Computed values

1. beta-tridymite-type BeF2, temperature: 800: PET-MAD, by heating in classical dynamics transition temperature T_tr for the first symmetry change of the mean structure (uMLIP molecular dynamics) 175 K
2. Li1 Na1 O6 Ta2 (Immm, no. 71), temperature: 800: PET-MAD, by heating in classical dynamics transition temperature T_tr for the first symmetry change of the mean structure (uMLIP molecular dynamics) 425 K
3. Sr2ScNbO6 (P21/c), temperature: 1600: PET-MAD, by heating in classical dynamics transition temperature T_tr for the first symmetry change of the mean structure (uMLIP molecular dynamics) 350 K
4. Ge4 Ir4 U3 (Immm, no. 71), temperature: 1200: PET-OMat, by heating in classical dynamics transition temperature T_tr for the first symmetry change of the mean structure (uMLIP molecular dynamics) 862 K